Crystal	Space group	Case	Method	Remark	Directionally averaged hole effective mass (harmonic mean) [mₑ]
trigonal ordered AlSe0.75S0.25	P3m1, no. 156	-	PBE+D3(BJ)	-	0.457
Mg2TiGeO6	R3	at 15 GPa	GGA-PBE	-	1.508
orthorhombic ordered Hf0.5Zr0.5O2	Pmmn, no. 59	biaxial ε_∥ = -2%, (001) plane	vdW-DF-cx	doubtful	1.129
tetragonal NaSbO3	P4/mbm, no. 127	-	r²SCAN	doubtful	1.270